Ca2Au2AsP in C2/m | LDA (remark: doubtful: it includes the strain energy of another functional's geometry) | ΔE_mix vs. P63mc CaAuAs and P63mc CaAuP: 1.239 meV per atom
Au4Ca4As3P in Cm, no. 8 | HSE06 (remark: doubtful: it includes the strain energy of another functional's geometry) | ΔE_mix vs. P63mc CaAuAs and P63mc CaAuP: 2.533 meV per atom